Computed values

With SevenNet-l3i5 (machine-learned potential), we obtain for the (001) surface of InTaO4 [C2/m] (19.9 Å film) a surface energy σ of 1.00 J m-2.

With HSEsol, we obtain for substitutional Zn on the Sn site (4-fold site) in GeLa2Pd4Sn3 [C222] (1 out of 9) a density of states within about 0.4 eV of the Fermi energy of 0.445 states/eV per atom.

With HSE06+D3(BJ), we obtain for IrNi3Se8 [P-3m1] (remark: doubtful: it includes the strain energy of another functional's geometry) a formation energy of -0.37 eV atom⁻¹.

Calculations on the (10-10) surface of Mg2MnPd3 [P-3m1] (7.6 Å film) with DFT-r2SCAN (remark: not the ground state; doubtful: the result may have an error that comes from the set-up or the analysis) yield a max. atomic spin moment m_s of 4.424 μB.

Calculations on substitutional H on the O site (site 2 of 2) in ramsdellite titanium(IV) oxide (1 out of 16) with DFT-HSE06 yield a computed largest E_g near the Fermi energy of 2.689 eV, a computed HOMO-LUMO gap of 1.060 eV, a total spin moment per cell of 1 μB and a max. atomic spin moment m_s of 0.429 μB. Measurements on undoped TiO2 (phase not stated) find a band gap of 3.05 eV (above 800 K).

With PET-MAD-S 1.6+D3(BJ) (machine-learned potential), we obtain for CsHg2SeTe3Tl [P1] a cell volume per atom of 38.9 Å³ per atom.

With DFT-PBEsol, we obtain for CoCu6 [R-3m] a frequency of the lowest Γ-point optical mode (negative values denote imaginary frequencies) of 53.16 cm⁻¹.

Calculations on a slab model of the (110) surface of CoRuY2 (around 7 Å in thickness) with DFT-PBEsol yield an E_vac − E_F of 3.76 eV.